Computed values

We ran r2SCAN+SOC on BiGeTe3 (#162) (remark: The undoped crystal's own electrons and holes change the coefficient by 10 μV/K or more up to 10¹⁸ per cm³ at 300 K, up to 10¹⁹ at 600 K and up to 10²⁰ at 900 K, and the second set's often at heavier doping and lower temperature too. Those values, of which some even have their sign reversed, hang on the gap, and on giving electrons and holes the same relaxation time. r2SCAN usually makes a gap too narrow. HSE06 gives these bands a gap of 0.08 eV) and found that its intrinsic σ/τ along the a axis at 300 K is 0.21 ×10¹⁸ per Ω m s, its intrinsic σ/τ along the a axis at 600 K is 1.1 ×10¹⁸ per Ω m s, its intrinsic σ/τ along the a axis at 900 K is 2.7 ×10¹⁸ per Ω m s, its relaxation-time-normalized electrical conductivity of the undoped crystal parallel to the c axis at 300 K is 0.11 ×10¹⁸ per Ω m s, its relaxation-time-normalized electrical conductivity of the undoped crystal parallel to the c axis at 600 K is 0.46 ×10¹⁸ per Ω m s and its relaxation-time-normalized electrical conductivity of the undoped crystal parallel to the c axis at 900 K is 1.4 ×10¹⁸ per Ω m s. We ran r2SCAN on NiAs-type PtBi (P63/mmc) and found that its relative increase in electrical resistivity with temperature at 300 K is 0.34 % per K, its electrical resistivity at 77 K is 2.6 micro-ohm cm, its 8 nm wire resistivity at 300 K along the best of three axes is 22 micro-ohm cm, its current-weighted electron mean free path at 300 K is 9.0 nm, its Drude scattering time τ at 300 K is 8.1 fs and its κe (Wiedemann–Franz, 300 K) is 63 W/m·K.